First-principles data

Q: What does rev-vdW-DF2//r2SCAN+rVV10 give for the etch step *RhBr2 + *Br → RhBr3(g) (the Rh is an adatom, and takes Br from the terrace) on Rh(111) with a terrace Br coverage of 1.0 nm⁻² (0.99 nm² cell) (remark: not checked against measurements; its electronic state is in doubt; r2SCAN+rVV10's magnetism here may be an artefact; the product is barely a minimum)?
A: The energy change of the surface reaction up to the adsorbed products, without desorption is 0.30 eV.

Task: estimate the optB88-vdW//rev-vdW-DF2 result for the elementary step CNC(CH₂)NC* → CH₂CNC* + CN* on Ru(0001) at an O precoverage of 9.8 nm⁻² (1.02 nm² cell) (remark: not checked against measurements).
Answer: Δ_rE for separately adsorbed species 1.31 eV

Task: estimate the r2SCAN+rVV10//rev-vdW-DF2 result for CH₃O* → CH₃* + O* on the Si-terminated Mo₃Si(110) surface (remark: not checked against measurements).
Answer: Δ_rE for separately adsorbed species -0.71 eV

Q: What does rev-vdW-DF2 give for *CH₃Cl → *CH₃ + *Cl over Mo(111) (remark: not checked against measurements)?
A: The Δ_rE for separately adsorbed species is -2.36 eV.

Q: What does optB88-vdW//rev-vdW-DF2 give for Al(C₂H₅)Cl₂* dissociation to Al(C₂H₅)Cl* + Cl* on the CoAl(110) surface exposing both Al and Co (remark: this method puts whole depositions too far uphill)?
A: The Δ_rE for separately adsorbed species is -0.31 eV.

Task: estimate the HSE06-D3(BJ)//r2SCAN+rVV10 result for the reaction Mo(CO)6 → Mo(CO)5* + CO at a full inhibitor layer of HCOOH (bound by HCOOH + OH* → CHO2* + H2O; 4.1 per nm²) on amorphous SiO₂ with 4.1×10¹⁴ OH/cm² (1.45 nm² cell) (remark: not checked against measurements; one patch of a glass that a learned potential made; the separated products may be too high; the slab has a lower form).
Answer: overall energy change of reaction from isolated reactants to isolated products 0.86 eV

Q: What does rev-vdW-DF2//r2SCAN+rVV10 give for the reaction O-H* + Hf(NMe2)4 → O-Hf(NMe2)3* + HNMe2 (Hf(NMe2)4 = tetrakis(dimethylamido)hafnium) at a full inhibitor layer of aniline (bound by aniline + OH* → C6H6N* + H2O; 4.2 per nm²) on amorphous HfO₂ with 6.7×10¹⁴ OH/cm² (1.19 nm² cell) (remark: not checked against measurements; a surface atom is drawn up, over an unknown barrier; one patch of a glass that a learned potential made)?
A: The reaction energy from the separated reactants to the adsorbed products is 0.19 eV and the overall energy change of reaction from isolated reactants to isolated products is 0.51 eV.

Q: What does RPBE//rev-vdW-DF2 give for the dissociation of adsorbed SiClOCH₃ into adsorbed CH₃O and SiCl on the Si-terminated TaSi₂(101̄2) surface (remark: not checked against measurements)?
A: The Δ_rE for separately adsorbed species is -0.52 eV.

Task: estimate the RPBE//rev-vdW-DF2 result for the fragmentation of surface-bound MoO(OH)Br₂ into surface-bound MoOBr₂ and OH on the silicon-terminated (101̄1) face of MoSi₂ in its hexagonal form (remark: this method puts whole depositions too far uphill).
Answer: Δ_rE for separately adsorbed species -0.83 eV

Q: What does rev-vdW-DF2 give for the reaction NO* → N* + O* on N-terminated ε-TaN(10-11) (remark: not checked against measurements)?
A: The Δ_rE for separately adsorbed species is -2.80 eV.

Task: estimate the optB88-vdW//r2SCAN+rVV10 result for the reaction O-H* + Ru(EtCp)2 → O-Ru(EtCp)* + EtCpH (Ru(EtCp)2 = bis(ethylcyclopentadienyl)ruthenium) at a full inhibitor layer of (dimethylamino)trimethylsilane (bound by SiMe3(NMe2) + H* → SiC3H9* + C2H7N; 2.5 per nm²) on disordered RuO2 layer on Ru(0001), with 3.8 OH per nm² (a model of ruthenium's native oxide) (1.57 nm² cell) (remark: not checked against measurements; a surface atom is drawn up, over an unknown barrier; its electronic state is in doubt; one patch of a glass that a learned potential made).
Answer: reaction energy from the separated reactants to the adsorbed products 1.48 eV and overall energy change of reaction from isolated reactants to isolated products 1.65 eV

Q: What does RPBE//rev-vdW-DF2 give for the reaction Ir(cod)(Cp)* + O* → Ir(cyclo[CCH2CH2CHCHCH2CH2CH])(Cp)* + OH* on Ir(111) (cod: 1,5-cyclooctadiene) (remark: this method puts whole depositions too far uphill)?
A: The Δ_rE for separately adsorbed species is -1.22 eV.

Task: estimate the rev-vdW-DF2 result for the transfer of one Cl atom from SiCl₃N(C(CH₃)(NCH(CH₃)₂))(CH(CH₃)₂)* to the Si-terminated CoSi₂(111) surface, leaving SiCl₂N(C(CH₃)(NCH(CH₃)₂))(CH(CH₃)₂)* (remark: not checked against measurements; a lower, chelated state may have been missed).
Answer: Δ_rE for separately adsorbed species -1.59 eV

Q: What does HSE06-D3(BJ)//r2SCAN+rVV10 give for the reaction [CHO2]* + MoCl5 → Cl* + [CHO2]MoCl4* at a full inhibitor layer of HCOOH (bound by HCOOH + OH* → CHO2* + H2O; 4.5 per nm²), less one molecule per cell, on amorphous Al₂O₃ with 7.2×10¹⁴ OH/cm² (1.11 nm² cell) (remark: not checked against measurements; one patch of a glass that a learned potential made; other bonds change too; the slab has a lower form)?
A: The reaction energy from the separated reactants to the adsorbed products is -0.35 eV.

Q: What does optB88-vdW//rev-vdW-DF2 give for the reaction CH3C(CH3)CH3* → CH3C(CH2)CH3* + H* on Al-terminated RuAl(100) (remark: not checked against measurements)?
A: The Δ_rE for separately adsorbed species is 0.33 eV.

Task: estimate the rev-vdW-DF2//r2SCAN+rVV10 result for the reaction C4H7O* + H2 → butanal + H* at a full inhibitor layer of butanal (bound by butanal → C4H7O* + ½ H2; 4.0 per nm²) on clean W(110) surface (1.48 nm² cell) (remark: r2SCAN+rVV10 missed its lab check on layers' densities and losses).
Answer: reaction energy from the separated reactants to the adsorbed products -0.84 eV, overall energy change of reaction from isolated reactants to isolated products 1.34 eV, ΔE_r for non-interacting reactants going to non-interacting products, with the surface annealed 1.12 eV and energy cost of desorbing the volatile by-product 2.17 eV

Q: What does optB88-vdW//rev-vdW-DF2 give for the reaction SiH2Cl2* → SiHCl2* + H* on Co/Si-terminated CoSi(100) (remark: not checked against measurements)?
A: The Δ_rE for separately adsorbed species is 0.06 eV.

Q: What does rev-vdW-DF2 give for the dissociation of adsorbed CNH₂ to adsorbed CNH and H on Sc/Si-terminated ScSi(010) (unit cell with c < a < b) (remark: not checked against measurements; the program warned about an electronic state)?
A: The Δ_rE for separately adsorbed species is -0.68 eV.

Q: What does r2SCAN+rVV10//rev-vdW-DF2 give for Ti(NH₂)F₄* dissociation to Ti(NH)F₄* + H* on the TiN(100) surface exposing both N and Ti (remark: this method puts whole depositions too far uphill)?
A: The Δ_rE for separately adsorbed species is 0.69 eV.

Q: What does rev-vdW-DF2 give for the reaction Zn(Me-amd)* → Zn* + Me-amd* on Cu(111) (Me-amd: N,N'-dimethylacetamidinate) (remark: this method puts whole depositions too far uphill)?
A: The Δ_rE for separately adsorbed species is -0.01 eV.